Computed values

At the hybrid DFT (HSE06) level, Ti$_\text{Hf}$ in ferroelectric orthorhombic HfO$_2$ (charge -2, spin 1, about C1 symmetry, nucleus: O with 3 Hf at 2.03 to 2.14 Å, 3.55 Å from the atom with the most spin) (remark: the electron may be partly the host's own) shows a principal component of A(¹⁷O) with the smallest absolute value of -1.90 MHz, a ¹⁷O A-tensor eigenvalue of intermediate magnitude of -2.00 MHz, a largest-magnitude principal value of the ¹⁷O hyperfine tensor of -3.76 MHz and a core contribution to the ¹⁷O Fermi contact term of 0.31 MHz.